{"formula": "Sb substituting for Si at the coincidence interface of C54 TiSi2(001) with Ru(0001)", "case": "most stable site, one solute atom per 0.79 nm², matched at 1:3 surface cells, rotated by 29.9°, Ru strained by 2% and 1.4%, with a the shortest axis and c the longest", "xc": "DFT (r2SCAN)", "remark": "an idealized interface, with no sites tried inside the Ru", "d_min(Sb-Ti) at the Sb solute [angstrom]": 2.63, "d_min(Sb-Si) at the Sb solute [angstrom]": 2.69, "Bader charge of solute Sb [e]": -0.61, "Voronoi volume of the Sb solute [Å³]": 15.6}